Calculated properties

DFT-PBE predicts that VNbN₂ (110) (Cmc2₁, No. 36) (3.9 Å film) has a work function Φ of 2.79 eV.

DFT-PBEsol predicts that NbS₂ (001) (P4₂/mnm, No. 136) (8.2 Å film) has a work function Φ of 4.79 eV.

DFT (LDA) gives PdZnAl₄ (100) (I422, No. 97) (6.2 Å film) a work function Φ of 4.59 eV.

DFT-PBEsol predicts that the (010) surface of Hf2Zr3N5 (Immm) (9.1 Å film) has a work function Φ of 2.23 eV.

RPBE gives the (100) surface of BaSrBi (Imm2) (10.3 Å film) a work function Φ of 2.24 eV.

DFT-PBEsol gives a film with its surfaces parallel to the (001) planes of Rh₂Al₉ (about 9 Å thick, with Ru for the outermost Al) a work function Φ of 4.44 eV.

Measurements on Ag (phase not stated) find a work function of 4.3 eV (in vacuum). DFT-PBEsol predicts that the (0001) surface of 4H-Ag (P63/mmc) (16.4 Å film) (remark: doubtful) has a work function Φ of 4.51 eV.

Experiment gives NiSi (Pnma) a work function of 4.7 eV. DFT (LDA) predicts that MnP-type NiSi (001) (Pnma, No. 62) (10.9 Å film) has a work function Φ of 4.63 eV.

vdW-DF-cx predicts that the (11-20) surface of PdNi2 (P-3m1) (4.0 Å film) has a work function Φ of 4.36 eV.

DFT-PBEsol predicts that CoCu (10-10) (P6₃/mmc, No. 194) (4.3 Å film) has a work function Φ of 4.87 eV.

PBE+D3 gives the (001) surface of PbGe5 (C2/m) (9.8 Å film) a work function Φ of 4.17 eV.

RPBE gives a film with its surfaces parallel to the (001) planes of CuAl₅ (about 13 Å thick ({111} on the underlying cubic axes), with Pt for the outermost Al) a work function Φ of 4.38 eV.